{"compound": "alpha-SnSe", "space_group": "Pnma", "system": "under +2.25% shear between [001] and [100]", "method": "DFT-LDA", "directional harmonic mean hole mass ⟨1/mh*⟩⁻¹ [m_e]": 0.244, "lab value": "unstrained SnSe (orthorhombic, Pnma): hole mass 0.15 m_e (density-of-states)"}
{"compound": "ordered Sn0.125Ge0.875Te", "space_group": "Cm", "method": "rVV10", "directional harmonic mean hole mass ⟨1/mh*⟩⁻¹ [m_e]": 1.647}
{"compound": "BAl5N5P", "space_group": "P3m1", "system": "under uniaxial strain of +2.4% in the [0001] direction, other dimensions fixed", "method": "DFT (PBEsol)", "directional harmonic mean hole mass ⟨1/mh*⟩⁻¹ [m_e]": 0.392}
{"compound": "ordered W0.5Mo0.5O3", "space_group": "Amm2", "system": "+3% [010] uniaxial strain", "method": "RPBE", "remark": "doubtful", "directional harmonic mean hole mass ⟨1/mh*⟩⁻¹ [m_e]": 1.780}
{"compound": "Li2AgSbBr6", "space_group": "Fm-3m", "method": "r2SCAN meta-GGA", "directional harmonic mean hole mass ⟨1/mh*⟩⁻¹ [m_e]": 0.316}
{"compound": "Ba2ScTaO6", "space_group": "Amm2", "system": "+1% uniaxial strain along [010], other dimensions held", "method": "DFT (PBE)", "remark": "doubtful", "directional harmonic mean hole mass ⟨1/mh*⟩⁻¹ [m_e]": 1.652}
{"compound": "ordered GeS0.25Se0.25Te0.5", "space_group": "Pm", "system": "under +3.38% shear between [100] and [010]", "method": "DFT (PBE)", "remark": "doubtful: the gap is so narrow that the bands may be inverted", "directional harmonic mean hole mass ⟨1/mh*⟩⁻¹ [m_e]": 0.193}
{"compound": "ordered Mg0.5Zn0.5Se", "space_group": "Cm", "system": "+0.8% isotropic strain within the (100) plane", "method": "LAK", "directional harmonic mean hole mass ⟨1/mh*⟩⁻¹ [m_e]": 0.501}